Simulation summary

rVV10 gives monoclinic ordered Sr$_{0.5}$Ca$_{0.5}$I$_2$ in P2/m (+2% isotropic strain within the (100) plane) a lowest q = 0 optical phonon frequency ν$_{opt}$ (minus sign if imaginary) of 35.98 cm-1.
GGA-PBEsol predicts that SrSiO3 in Pm-3m (at 5 GPa) has a lowest q = 0 optical phonon frequency ν$_{opt}$ (minus sign if imaginary) of 254.3 cm-1, an average high-frequency dielectric constant of 3.954, a mean long-wavelength refractive index of 1.988 and a n$_e$ − n$_o$ of 0.000. Experiment gives SrSiO3 (amorphous) at ambient pressure a refractive index of 1.633 (at 589 nm).
r²SCAN+D3(BJ)-ATM gives tetragonal Zn$_2$PBr in I$\bar{4}$2d a lowest q = 0 optical phonon frequency ν$_{opt}$ (minus sign if imaginary) of 45.87 cm-1, an average high-frequency dielectric constant of 5.854, a mean long-wavelength refractive index of 2.420 and a n$_e$ − n$_o$ of 0.043.
MACE-MPA-0 (machine-learned potential) predicts that orthorhombic Ta$_4$CN$_3$ in Pmm2 has a lowest q = 0 optical phonon frequency ν$_{opt}$ (minus sign if imaginary) of 111.4 cm-1.